When the (11-20) facet of Cu6InSn (P-6m2, hexagonal) (5.4 Å thick film) is calculated with HISS, the density of states within about 0.2 eV of the Fermi energy is 0.251 states/eV per atom.